First-principles data

PBEsol predicts that TiScP (P4/nmm, tetragonal) has a formation energy per atom of -1.23 eV per atom.
HSE06 predicts that V_{In} (q = 0) in HfInCuSe₄ (Imma, orthorhombic) (28-atom simulation cell) has a calculated maximum gap around the Fermi energy of 0.860 eV and a calculated HOMO-LUMO gap of 0.000 eV.